| crystal | space group | functional | enthalpy of formation [eV per atom] |
|---|---|---|---|
| Hf4ZnGaC2 | P-6m2 | WC | -0.72 |